{"compound": "cubic scandium trialuminide", "space_group": "No. 221", "system": "γ-line for a rigid shift of 1/2[1-10] on the (111) plane, between atomic planes 2.34 Å apart, under 2% tensile biaxial strain in the plane", "method": "LDA on r2SCAN geometries", "remark": "not checked against measurements", "unstable SFE with both in-plane and out-of-plane relaxation [mJ/m²]": 710}
{"compound": "gas-phase fragmentation of the S(O)H⁻ anion to SH⁻ and atomic oxygen", "method": "ωB97M-V//ωB97X-D3(BJ)", "remark": "not checked against measurements", "dissociation energy at 0 K [eV]": 3.19}
{"compound": "Cl substituting for Co at the coincidence interface of B20 CoSi(001) with N-terminated TiN(111)", "system": "one solute atom per 1.15 nm², matched at 6:15 surface cells, rotated by 0°, TiN strained by 1.5% and -2.4%", "method": "GGA-PBEsol", "remark": "not checked against measurements; an idealized interface, with no sites tried inside the TiN; the interface was relaxed in a higher electronic state; the solute relaxes over 1 Å off that site", "energy of the solute at its most stable segregation site minus that on a substitutional site in bulk CoSi [eV]": -4.03}
{"compound": "electron-impact ion-pair formation from gas-phase TiHCl3 giving TiCl3⁺ and H⁻", "method": "CCSD(T)//ωB97X-D3(BJ)", "remark": "not checked against measurements; some of this molecule's thresholds have a large triples correction", "0 K thermochemical limit for the reaction [eV]": 10.39}
{"compound": "CH3CH(CH3)NC(CH3)N* on Cu(111)", "method": "rev-vdW-DF2", "remark": "this method missed its lab check", "formation energy referenced to gas-phase CH4, NH3 and H2 [eV]": 4.53}
{"compound": "4H-silicon carbide", "system": "interstitial Ti, 4H polytype, charge 0, spin 1, about Cs symmetry, nucleus: Ti with 6 C at 2.13 to 2.36 Å and 6 Si at 2.20 to 2.46 Å, part of the defect and with the most spin", "method": "HSE06", "remark": "the ground state is unsure", "N↑ − N↓ in the atom's Voronoi cell [electrons]": 1.017, "integrated s spin density inside the atomic PAW sphere [electrons]": 0.008, "N_p↑ − N_p↓ in the atom's PAW sphere [electrons]": 0.015, "integrated d spin density inside the atomic PAW sphere [electrons]": 0.977}
{"compound": "TiO2 (anatase, 8 f.u.) with B on 1 of the Ti sites and F on 1 of the O sites", "system": "lowest arrangement found, stress-free, space group P1, the ideal anatase cell's axes a ≤ b, single domain at 0 K and fixed strain", "method": "LDA", "remark": "the same calculation in r2SCAN+rVV10 missed its lab check; the cell is polar, so this may be a frozen ferroelectric's response", "secant permittivity along a between ±1 MV/cm": 42.7, "induced polarization along the a axis at 1 MV/cm for the stiffer field polarity [μC/cm²]": 3.61, "stored energy density at 1 MV/cm along a (stiffer field polarity) [J/cm³]": 1.78, "P_ind at 1 MV/cm along the more polarizable of +a and −a [μC/cm²]": 3.77, "ESD at 1 MV/cm along a (softer bias polarity) [J/cm³]": 1.89}
{"compound": "Ru(0001)/β-Si3N4(0001) CSL heterointerface containing Mo", "system": "one solute atom per 1.58 nm², matched at 25:3 surface cells, rotated by 30°, Si3N4 strained by 2.6% and 2.6%", "method": "RPBE", "remark": "the same calculation in r2SCAN missed its lab check; an idealized interface, with no sites tried inside the Si3N4", "Rice-Wang ΔW_sep per solute, solute retained on the cleaved Ru surface (< 0 embrittling) [eV]": 0.07}